Crystal & Symmetry & System & Theory & Binding energy of one added H atom [eV] & Volume that one added H atom takes up [Å³] & Change of the cell's net moment with one H atom added [μB] \\
\hline
Sc5S7 & C2/m & interstitial H & r2SCAN & -0.45 & 3.2 & 0.00 \\
Ti$_{2}$NbAlB$_{8}$ & P6/mmm, no. 191 & H$_{i}$ defect & r2SCAN & -1.51 & 2.4 & 0.00 \\